DFT results

When a neutral vacancy on the N sublattice (site 1 of 8) in In7AlN8 in P3m1, No. 156 (48-atom supercell) is calculated with DFT-HSE06 (remark: doubtful), the total magnetization of the cell is 0.001 Bohr magnetons and the maximum atom-resolved spin moment is 0.001 Bohr magnetons.

When As on the S site in BaAgSF in P4/nmm, No. 129 (1 out of 8) is calculated with DFT-HSE06 (remark: doubtful), the total magnetization of the cell is 1 Bohr magnetons.